r2SCAN gives YMg5Ag6 in P2/m a resistivity times mean free path along worst axis of 20.5 ×10⁻¹⁶ Ω m².